Calculated properties

[r²SCAN+rVV10] hydrogenated amorphous silicon, with 10% H (modelled as H12Si108), reaction Si-Si + HF → Si-F + H-Si of one molecule with one Si-Si bond, at one 2.36 Å bond picked as typical, with the attacked Si bonded to 4 Si, and the leaving Si to 4 Si at angles of 88°, 102° and 111° to the bond (remark: not checked against measurements; a learned potential made the glass; some cells of the glass have a lower form): energy of the molecule beside the bond before it reacts (relative to the free gas and the empty glass) = 0.59 eV
[rev-vdW-DF2 on r²SCAN+rVV10 geometries] organosilicate glass (SiCOH) with 25% of its bridges as Si-CH2-Si (Si32C16O48H32 model), reaction Si-C + HF → Si-F + H-C of one molecule with one Si-C bond, scissile bond of 1.86 Å chosen to give a low-energy transition structure, attacked Si center bearing 2 O and 2 C, departing C bearing 2 H and 2 Si, angled 105°, 106° and 126° from that bond (remark: not checked against measurements; the glass is a bond-switching model): energy of the molecule beside the bond before it reacts (relative to the free gas and the empty glass) = -0.36 eV
[rev-vdW-DF2 on r²SCAN+rVV10 geometries] carbon-doped oxide (SiCOH) with two CH3 for every three Si (amorphous Si27C18O45H54 model), reaction Si-O + H2O → Si-OH + H-O of one molecule with one Si-O bond, site selected as typical, Si–O distance 1.61 Å, first shell of 4 O for the attacked Si and 2 Si for the leaving O, Si–O–Si = 145° (remark: not checked against measurements; the glass is a bond-switching model): energy of the molecule beside the bond before it reacts (relative to the free gas and the empty glass) = -0.44 eV
[r²SCAN on r²SCAN+rVV10 geometries] FSG (SiOF) with 7 at.% F (modeled as Si36F8O68), reaction Si-O + H2 → Si-H + H-O of one molecule with one Si-O bond, site selected as typical, Si–O distance 1.62 Å, first shell of 4 O for the attacked Si and 2 Si for the leaving O, Si–O–Si = 142° (remark: not checked against measurements; the glass is a bond-switching model): energy of the molecule beside the bond before it reacts (relative to the free gas and the empty glass) = -0.05 eV
[PBE0-D3(BJ) on r²SCAN+rVV10 geometries] amorphous Si42C10O64 cell representing H-free SiOC with 9 at.% C, reaction Si-O + NH3 → Si-NH2 + H-O of one molecule with one Si-O bond, site selected as typical, Si–O distance 1.61 Å, first shell of 4 O for the attacked Si and 2 Si for the leaving O, Si–O–Si = 129° (remark: not checked against measurements; the glass is a bond-switching model): energy of the molecule beside the bond before it reacts (relative to the free gas and the empty glass) = -0.43 eV
[PBE0-D3(BJ) on r²SCAN+rVV10 geometries] hydrogenated a-SiCN containing 39 atom % H (Si36N22C28H54 supercell), reaction Si-CH3 + NH3 → Si-NH2 + CH4 of one molecule with one Si-CH3 bond, scissile bond of 1.86 Å chosen to give a low-energy transition structure, attacked Si center bearing 2 N and 2 C, departing C bearing 3 H and 1 Si, angled 110°, 111° and 112° from that bond (remark: not checked against measurements; the glass is a bond-switching model): energy of the molecule beside the bond before it reacts (relative to the free gas and the empty glass) = -0.37 eV
[r²SCAN on r²SCAN+rVV10 geometries] amorphous Hf2Si2O5N2, reaction Si-O + H2O → Si-OH + H-O of one molecule with one Si-O bond, at one 1.59 Å bond picked as typical, with the attacked Si bonded to 4 O, and the leaving O to 1 Si and 1 Hf at an angle of 129° to the bond (remark: not checked against measurements; a learned potential made the glass; other bonds change too; the search is unsure in glasses with a metal): energy of the molecule beside the bond before it reacts (relative to the free gas and the empty glass) = 0.85 eV
[r²SCAN+rVV10] amorphous Al2O3, reaction Al-O + NH3 → Al-NH2 + H-O of one molecule with one Al-O bond, at one 1.77 Å bond picked as typical, with the attacked Al bonded to 4 O, and the leaving O to 3 Al at angles of 115° and 118° to the bond (remark: not checked against measurements; a learned potential made the glass; other bonds change too; the search is unsure in glasses with a metal): energy of the molecule beside the bond before it reacts (relative to the free gas and the empty glass) = 1.03 eV
[PBE0-D3(BJ) on r²SCAN+rVV10 geometries] amorphous SiO2, reaction Si-O + HCl → Si-Cl + H-O of one molecule with one Si-O bond, at one 1.62 Å bond picked for a low transition state, with the attacked Si bonded to 4 O, and the leaving O to 2 Si at an angle of 128° to the bond (remark: not checked against measurements; a learned potential made the glass): energy of the molecule beside the bond before it reacts (relative to the free gas and the empty glass) = -0.30 eV
[PBE0-D3(BJ) on r²SCAN+rVV10 geometries] amorphous GeO2, reaction Ge-O + H2 → Ge-H + H-O of one molecule with one Ge-O bond, at one 1.77 Å bond picked for a low transition state and for a low product, with the attacked Ge bonded to 4 O, and the leaving O to 2 Ge at an angle of 114° to the bond (remark: not checked against measurements; a learned potential made the glass): energy of the molecule beside the bond before it reacts (relative to the free gas and the empty glass) = 0.19 eV
[rev-vdW-DF2 on r²SCAN+rVV10 geometries] a-SiOCN (11 at.% H, Si40O40N18C10H14 supercell), reaction Si-C + H2O → Si-OH + H-C of one molecule with one Si-C bond, for cleavage of one typical 1.88 Å bond between the Si under attack (bound to 2 O, 1 N, 1 C) and the departing C (bound to 2 H, 2 Si, at 106°, 106° and 129° to that bond) (remark: not checked against measurements; the glass is a bond-switching model): energy of the molecule beside the bond before it reacts (relative to the free gas and the empty glass) = -0.33 eV
[rev-vdW-DF2 on r²SCAN+rVV10 geometries] a-SiC:H (42 at.% H, Si40C44H60), reaction Si-Si + HCl → Si-Cl + H-Si of one molecule with one Si-Si bond, at one 2.49 Å bond picked for a low product, with the attacked Si bonded to 1 H, 2 C and 1 Si, and the leaving Si to 3 C and 1 Si at angles of 98°, 107° and 135° to the bond (remark: not checked against measurements; the glass is a bond-switching model): energy of the molecule beside the bond before it reacts (relative to the free gas and the empty glass) = 0.37 eV
[r²SCAN on r²SCAN+rVV10 geometries] a-SiN:H with 20 at.% H (Si44N62H26 model), reaction Si-H + H2S → Si-SH + H2 of one molecule with one Si-H bond, one typical 1.48 Å Si–H bond, bonded neighbours: 2 H and 2 N for the target Si, 1 Si for the outgoing H (remark: not checked against measurements; the glass is a bond-switching model; other bonds change too): energy of the molecule beside the bond before it reacts (relative to the free gas and the empty glass) = 1.36 eV
[rev-vdW-DF2 on r²SCAN+rVV10 geometries] a-SiOₓ (x = 1.5, Si44O66 model), reaction Si-Si + NH3 → Si-NH2 + H-Si of one molecule with one Si-Si bond, at one 2.34 Å bond picked as typical, with the attacked Si bonded to 2 O and 2 Si, and the leaving Si to 4 Si at angles of 96°, 97° and 104° to the bond (remark: not checked against measurements; the glass is a bond-switching model; other bonds change too): energy of the molecule beside the bond before it reacts (relative to the free gas and the empty glass) = -0.62 eV
[r²SCAN+rVV10] SrTiO3 glass, reaction Sr-O + H2O → Sr-OH + H-O of one molecule with one Sr-O bond, at a representative 2.59 Å Sr–O bond, with the attacked Sr coordinated by 7 O, and the leaving O by 1 Ti and 3 Sr at 89°, 97° and 110° to that bond (remark: not checked against measurements; a learned potential made the glass; other bonds change too; the search is unsure in glasses with a metal): energy of the molecule beside the bond before it reacts (relative to the free gas and the empty glass) = -0.13 eV
[PBE0-D3(BJ) on r²SCAN+rVV10 geometries] Si32P4O74 model of phosphosilicate glass with one phosphorus atom per eight silicon atoms, reaction P-O + NH3 → P-NH2 + H-O of one molecule with one P-O bond, one representative 1.56 Å P–O bond in a 143° P–O–Si linkage, with 4 O ligands on the attacked P and 1 P and 1 Si on the leaving O (remark: not checked against measurements; the glass is a bond-switching model; other bonds change too): energy of the molecule beside the bond before it reacts (relative to the free gas and the empty glass) = -0.58 eV